DFT results

compound	space group	case	method	remark	result	lab value
AgAu$_{2}$CuIn	#156	-	DFT-LDA	doubtful: it includes the strain energy of another functional's geometry	E$_{form}$ 0.0 eV per atom	-
Tl2Ga2S3Te	P3m1	at 0.5 GPa	GW (G0W0@PBE)	-	calculated min. direct gap 0.358 eV	-
EuCo2Ge2	I4/mmm	-	DFT (PBEsol)	-	mass density 8.657 g/cm3; mean distance to the closest neighbouring atom 2.469 Å; a 3.936 Å; lattice constant c 10.28 Å; average distance from the Eu site to its 22 nearest neighbors 3.362 Å	a = 4.035, c = 10.46 Å (CeAl2Ga2 type)
Cs$_{2}$GeP$_{2}$	#72	under biaxial strain of -2.4% in the (100) plane	HSEsol+SOC	without LO-TO splitting	highest phonon wavenumber at q = 0 (without LO–TO splitting) 385 cm^-1	-
HfO$_{5}$Sc$_{2}$	#63	-	r²SCAN+rVV10	-	calculated min. direct gap 5.430 eV	-
AlO$_{3}$Sr	#221	under +3% shear between [110] and [001]	r2SCAN meta-GGA	-	mean distance to the closest neighbouring atom 2.050 Å; shortest Al–neighbor distance in the first coordination shell 1.899 Å; largest Al–ligand distance in the first coordination shell 1.899 Å	-
GaInTe$_{2}$	#156	-	rVV10	-	V/N 34 A^3/atom	-
Li$_{2}$YZr	#225	-	DFT (PBEsol)	-	E$_{form}$ 0.3 eV per atom	-
ClF$_{3}$K$_{2}$Pd	#38	-	r²SCAN+D3(BJ)-ATM	-	lowest optical-branch frequency at the BZ center (negative for an imaginary mode) 69.04 cm^-1; one-third of the trace of the high-frequency dielectric tensor 2.542; long-wavelength index of refraction (isotropic average) 1.595	-
ScTi$_{5}$	#189	-	TM	-	V/N 18 A^3/atom	-
SnS$_{2}$ (tin disulfide)	#166	[1$\bar{1}$00] axis strained uniaxially by +4.5%	PBEsol0	-	calculated energy gap 2.5 eV	SnS2 (P-3m1): band gap 2.28 eV (single crystal, p-type, halogen-free vapor transport, 5% excess sulfur)
SSeTeZn$_{3}$	#9	-	DFT (PBEsol)	-	E$_{form}$ -0.6 eV per atom	-